Simulation summary

## Na2 Se3 Sn1 (space group Cc, no. 9)
r2SCAN results
high-frequency dielectric constant ε∞ (r2SCAN): 4.52

## Ca1 Li1 Pb1 (space group P-6m2, no. 187)
r2SCAN results
ωp,min over all directions: 2.59 eV
maximum directional plasma frequency ωp,max: 2.60 eV
√⟨v_F²⟩: 4.55 10⁵ m/s
bulk resistivity times mean free path, ρ0λ: 35.0 10⁻¹⁶ Ω m²
resistivity–mean free path product along the most favorable axis: 33.6 10⁻¹⁶ Ω m²
resistivity–mean free path product along the least favorable axis: 38.4 10⁻¹⁶ Ω m²

## C1 Ru1 Ti2 (space group I4mm, no. 107)
r2SCAN results
cell volume per atom: 12.8 A^3/atom

## Co1 Cu1 Si2 (space group Fm-3m, no. 225)
r2SCAN+rVV10 results
enthalpy of formation: 0.07 eV/atom